DFT results

β-cristobalite silica (#227)
functional: DFT-PBEsol
relative total energy (P41212 phase taken as zero): 10.02 meV per atom

TeSe2 (#164)
functional: HSE06+D3(BJ)
relative total energy (P41212 phase taken as zero): -114.5 meV per atom